First-principles data

Sn$_5$C$_3$Ge$_2$ (space group R3m) by PBE -> formation energy from the elements 0.64 eV/atom
GeBi$_2$S$_2$Te$_2$ (space group R3m) by vdW-DF-cx (remark: doubtful: it includes the strain energy of another functional's geometry) -> formation energy from the elements -0.27 eV/atom
Pb$_2$Ta$_2$Ca (space group P4/nmm) by PBEsol -> formation energy from the elements 0.62 eV/atom
Zn3S2Se (space group Cm) by r2SCAN -> formation energy from the elements -0.93 eV/atom